Simulation summary

Q: What does hybrid DFT (HSE06) give for monoclinic In$_{2}$Sn$_{2}$O$_{7}$ (indium tin oxide) (C2/m)?
A: The E$_{form}$ is -1.56 eV/atom.

Task: estimate the OFR2 result for cubic CsKNaUCl$_{6}$ (F$\bar{4}$3m).
Answer: E$_{form}$ -1.99 eV/atom

Task: estimate the r2SCAN+SOC result for tetragonal Zr-Mo-Ga compound Zr$_{4}$MoGa$_{3}$ (I4/mcm).
Answer: E$_{form}$ -0.54 eV/atom

Task: estimate the DFT (r2SCAN) result for hexagonal KPbP (potassium lead phosphide) (P6$_{3}$mc).
Answer: E$_{form}$ -0.41 eV/atom